Simulation summary

| Formula | System | Method | Remark | Energy of the transition state relative to the gas-phase reactant [eV] |
|---|---|---|---|---|
| the reaction MoOCl4* → MoOCl3* + Cl* on Mo(321) precovered with 7.2 CO per nm² | 1.11 nm² cell | r²SCAN+rVV10//rev-vdW-DF2 | the same calculation in rev-vdW-DF2 missed its lab check on clean surfaces' barriers; the layer rearranges into a higher form than its reference, and a lower one may exist; any barrier to entering the layer is left out | -4.48 |